Simulation summary

Q: What does r2SCAN+rVV10 give for F4̄3m InAs (100) deposited on F4̄3m InP (100), lattice match 2 (remark: this method missed its lab check)?
A: The band offset CBM(InAs) − CBM(InP) is -0.70 eV.
In the lab, the interface of InP with InAs shows a conduction band offset of 0.5 eV (InP's edge is the higher).

Q: What does r2SCAN+rVV10 with dielectric-dependent hybrid r2SCAN band edges give for F-43m AlAs(100) on F-43m BeTe(100), fit 2 (remark: this method missed its lab check)?
A: The band offset CBM(AlAs) − CBM(BeTe) is -1.10 eV.